DFT results

Formula & Symmetry & System & Method & K0 [GPa] & lab value \\
\hline
CoSi2 & C2/m & - & PET-OMat-S (machine-learned potential) & 150 & CoSi2 (Fm-3m): bulk modulus = 158 GPa (298 K, 660 Å film on Si(100), from fitted C11 and C12, Brillouin scattering) \\
Zr4CoPt3Ge4 & Pm & - & PET-OMat-S (machine-learned potential) & 161 & - \\
Sn2ZnN & P63/mmc & - & DFT (PBEsol) & 67 & - \\
cubic perovskite BaBiO3 & - & - & HSE12 & 128 & BaBiO3 (C2/m): bulk modulus = 157 GPa (high-pressure X-ray diffraction) \\
Y4Ag2ZnGa & R-3m & - & r2SCAN meta-GGA & 70 & - \\
NbNi4Al & F-43m & - & PET-OMat-S (machine-learned potential) & 197 & - \\
Ba2Mg2AsSbF2 & P4mm & - & DFT (PBEsol) & 45 & - \\
Ag3CuF8 & R-3m & - & PET-MAD-S 1.6 (machine-learned potential) & 99 & - \\
La3RhS2 & I4/mmm & - & HSE06 hybrid DFT & 74 & - \\
Ag2MgSnSTe3 & Cc & on the lattice of Ag2CdSnSTe3 & r2SCAN meta-GGA & 39 & - \\
CaSnCl4 & C2/m & - & rev-vdW-DF2 & 18 & - \\
Sr5Ga5Si & P-6m2 & - & PET-MAD-S 1.6 (machine-learned potential) & 39 & - \\